Simulation summary

With RPBE, we obtain for a Bi_Si center (site 1 of 2) in HfZrSi2O8 (No. 119) (site fraction 1/6) a total spin magnetic moment of the cell of 1 μB and a highest spin magnetic moment among all atomic sites of 0.288 μB.

Calculations on an Al_Cd center in CdPbSeTe (No. 160) (25% Al-doped) with PBE (remark: doubtful: the moment doesn't fit the electron count, so bands are partly filled on this k-mesh) yield a total spin magnetic moment of the cell of 0.514 μB and a highest spin magnetic moment among all atomic sites of 0.069 μB.

With PBE, we obtain for a Hg_Al center in Sc4AlN5 (No. 166) (site fraction 1/4) a total spin magnetic moment of the cell of 1 μB and a highest spin magnetic moment among all atomic sites of 0.137 μB.

With PBE, we obtain for a neutral H_i center in Cs2MnTe2 (No. 15) (simulation box of 30 atoms) a total spin magnetic moment of the cell of 1 μB and a highest spin magnetic moment among all atomic sites of 4.106 μB.

With PBEsol+D3(BJ), we obtain for Si substituting for In (next to 1 In and 3 Se) in In3GaTeSe3 (P3m1) (16.7% Si) (remark: doubtful) a total spin magnetic moment of the cell of 0.180 μB and a highest spin magnetic moment among all atomic sites of 0.042 μB.

Calculations on a neutral V_O center in MgCuO3 (No. 148) (simulation box of 40 atoms) with r2SCAN yield a total spin magnetic moment of the cell of 8 μB and a highest spin magnetic moment among all atomic sites of 0.738 μB.

Calculations on S substituting for F in Cs2NaYF6 (Fm-3m) (16.7% S) with PBEsol yield a total spin magnetic moment of the cell of 1 μB and a highest spin magnetic moment among all atomic sites of 0.461 μB.

With PBEsol, we obtain for a neutral H_i center in cubic MnZrF6 (simulation box of 32 atoms) a total spin magnetic moment of the cell of 21 μB and a highest spin magnetic moment among all atomic sites of 4.570 μB.

Calculations on a S_N center in sinoite (Si2N2O) (site fraction 1/12) with PBE yield a total spin magnetic moment of the cell of 1 μB and a highest spin magnetic moment among all atomic sites of 0.243 μB.

With LDA, we obtain for an As_Se center in a sheet of Al2SeS (site fraction 1/9) (remark: doubtful) a total spin magnetic moment of the cell of 1 μB.

With PBE, we obtain for a neutral Al_P center (site 2 of 2) in Al4PAs3 (No. 8) (simulation box of 32 atoms) (remark: doubtful: the moment doesn't fit the electron count, so bands are partly filled on this k-mesh) a total spin magnetic moment of the cell of 1.327 μB and a highest spin magnetic moment among all atomic sites of 0.104 μB.

Calculations on a neutral V_C center (next to 3 Si and 1 Ti) in TiSiC2 (No. 156) (biaxial ε∥ = -1.5%, (0001) plane in the ordered lattice's basis, cell size 32 atoms) with AM05 (remark: doubtful) yield a total spin magnetic moment of the cell of 0.297 μB and a highest spin magnetic moment among all atomic sites of 0.034 μB.

Calculations on a neutral V_Zr center (site 1 of 3) in ZrSiC2 (No. 156) (simulation box of 36 atoms) with PBEsol (remark: doubtful: the moment doesn't fit the electron count, so bands are partly filled on this k-mesh) yield a total spin magnetic moment of the cell of 1.872 μB and a highest spin magnetic moment among all atomic sites of 0.370 μB.

Calculations on Hg substituting for Ga in Ga2AlN3 (Imm2) (1 in 10) with PBEsol (remark: doubtful: the moment doesn't fit the electron count, so bands are partly filled on this k-mesh) yield a total spin magnetic moment of the cell of 0.535 μB and a highest spin magnetic moment among all atomic sites of 0.075 μB.

With r2SCAN, we obtain for a Pb_Ga center in a sheet of AlGaCl6 (site fraction 1/4) a total spin magnetic moment of the cell of 1 μB and a highest spin magnetic moment among all atomic sites of 0.205 μB.

With RPBE, we obtain for a neutral Li interstitial in CaIn2As2 (P63/mmc) (30-atom cell) (remark: doubtful) a total spin magnetic moment of the cell of 0.024 μB and a highest spin magnetic moment among all atomic sites of 0.001 μB.